DD-PBE0 on r²SCAN geometries run on K_i in amorphous HfSiO4, charge state q = +1, arithmetic mean over cells (remark: not checked against measurements; a learned potential made the glass; a lower path may be missing) finished: barrier to migrate 10 Å from its lowest site = 2.81 eV
PBE0-D3(BJ)//ωB97X-D3(BJ) run on pre-reaction complex of the gas-phase oxidative addition RhCl3 + H2O → RhH(OH)Cl3, spin multiplicity 1 (remark: not checked against measurements; a ground state's spin is unsure) finished: enthalpy at 298 K relative to the separated reactants = -94.8 kJ/mol
r2SCAN meta-GGA run on Ga3AlP4 (P-43m), Pd on Al's site, an ordered alloy (remark: the spin is unsure) finished: unpaired electrons (charge +2) = 1, unpaired electrons (charge -2) = 1, unpaired electrons (charge -3) = 0.0, local moment on the Pd atom (charge +2, in its PAW sphere) = 0.22 μB, local moment on the Pd atom (charge -2, in its PAW sphere) = 0.35 μB
RPBE//rev-vdW-DF2 run on N2O adsorbed on the (0001) surface of Ru precovered with 3.1 Me-amd per nm², 1.59 nm² cell, Me-amd: N,N'-dimethylacetamidinate (remark: the same calculation in rev-vdW-DF2 missed its lab check on clean surfaces) finished: adsorption energy (negative if bound) = 0.44 eV
r²SCAN on HSE06 geometries run on 2H-aluminum nitride, Zn-O pair (Zn(Al)–O(N)), charge +1, spin 1/2, about Cs symmetry, nucleus: Al with 4 N at 1.87 to 1.91 Å, 1.91 Å from the atom with the most spin finished: quadrupole coupling eQVzz/h of ²⁷Al = 3.60 MHz, net spin on the atom (in its Voronoi cell) = 0.000 electrons
LAK on r²SCAN geometries run on amorphous In-Ga-Zn oxide (In:Ga:Zn = 2:1:3), O atom (bonded to 2 In and 2 Zn; 2.84 Å from the defect) at an O vacancy holding one H (charge -1; as H on metal; the missing O was bonded to 1 Ga and 3 Zn; nearest metals Ga at 1.8 Å, Zn at 1.9 Å, Zn at 2.5 Å, Zn at 2.9 Å and Zn at 3.3 Å) (remark: such values missed their lab check; a learned potential made the glass; it may ionize in a larger cell; metals trap two of the electrons, and in HSE06 such forms are almost never as stable as charge +1) finished: quadrupole coupling C_Q of ¹⁷O = -2.24 MHz
r²SCAN+rVV10//rev-vdW-DF2 run on reaction Mo((CH3)3CN)2(N(CH3)2)2* → Mo((CH3)3CN)2(CH3NCH2)(N(CH3)2)* + H* on Mo(321) precovered with 7.8 H per nm², surface cell area 1.67 nm² (remark: the same calculation in rev-vdW-DF2 missed its lab check on clean surfaces' barriers) finished: activation barrier from the adsorbed reactant = 0.72 eV, energy of the transition state relative to the gas-phase reactant = -4.01 eV
r²SCAN ΔSCF on HSE06 geometries run on amorphous Al2O3 on amorphous SiO2, added F atom (bonded to 1 Al at 1.74 Å; 0.4 Å into the amorphous SiO2 from the interface) at an O vacancy with added 2 F (charge 0; 0.2 Å into the amorphous Al2O3 from the interface) in a stack (remark: atoms' shifts narrowly missed their lab check; one small model of the interface) finished: core-level F 1s binding energy (from the valence band maximum of amorphous Al2O3, calibrated to one measured line) = 682.10 eV
transition-state theory on RPBE with r²SCAN+rVV10's prefactor run on a single W adatom on two layers of pseudomorphic Ag on W(110) (remark: not checked against measurements; a lower site may have been missed; the adatom is metastable, as it's lower once it enters or rearranges the surface; the added element's arrangement is assumed; the prefactor is assumed, and may be tenfold off) finished: rate per path of exchange with a surface atom (25 °C) = 610000 s⁻¹, rate per path of exchange with a surface atom (100 °C) = 1.2e+07 s⁻¹, rate per path of exchange with a surface atom (250 °C) = 3.8e+08 s⁻¹, rate per path of exchange with a surface atom (400 °C) = 2.5e+09 s⁻¹
harmonic transition-state theory on optB88-vdW//rev-vdW-DF2 run on reaction Ir(EtCp)(chd)* → Ir(cyclo[C(CHCH3)CHCHCHCH])(chd)* + H* on Ir(111) precovered with 3.7 NH per nm², 1.61 nm² cell, chd: 1,3-cyclohexadiene (remark: the same calculation in rev-vdW-DF2 missed its lab check on clean surfaces' barriers; the layer has a lower arrangement that the search missed; the search may have missed a lower arrangement of the layer; any barrier to entering the layer is left out; may be too fast, as any rise to the separated fragments isn't counted) finished: log10 of the reaction probability per collision from the gas (300 °C, if the layer doesn't block it) = -5.9
rev-vdW-DF2 run on the reaction Ru(CH3CH(CH2)CH3)Cl3* → RuCl3* + CH3CH(CH2)CH3* on Al/Ru-terminated RuAl(110) finished: Ru-C distance in the transition state (breaking bond) = 3.47 Å, magnitude of the transition state's imaginary frequency (rigid slab) = 81 cm-1, net Bader charge on the adsorbate in the transition state = -1.49 e, zero-point correction to the forward barrier = -0.01 eV
r²SCAN+rVV10 run on normal-density amorphous SiO2 generated by bond switching, one HF molecule, lowest-energy solute site in one amorphous cell, centred 2.7 Å from the nearest atom of the solute-free host, minimum solute–host separation r(H–O) = 1.76 Å (remark: not checked against measurements; the glass is a bond-switching model) finished: solution energy (from the free gas, negative if bound) = -0.55 eV, zero-point correction to the solution energy = 0.07 eV